First-principles data

DFT-r2SCAN predicts that the substitutional Ta-P pair (both on Cu sites) in Cu (copper) [Fm-3m] (108-site supercell, pair separation 3.59 Å, lattice-site separation 3.57 Å, 4 common host neighbors) has a shortest phosphorus-copper distance of 2.53 angstrom and a displacement of P from the ideal lattice site of 0.00 angstrom.